DFT results

Within HSE06 on r2SCAN geometries, an O atom (bonded to 1 In, 2 Ga and 1 Zn; 3.95 Å from the defect) at interstitial H (charge -1; as a hydroxyl; nearest metals Ga at 2.6 Å, Zn at 2.6 Å, Zn at 2.8 Å, In at 2.9 Å and In at 3.1 Å) in InGaZnO4 with an amorphous structure (remark: such values missed their lab check; a learned potential made the glass; metals trap two of the electrons, and in HSE06 such forms are almost never as stable as charge +1) is found to have a NQCC C_Q for ¹⁷O of -2.48 MHz.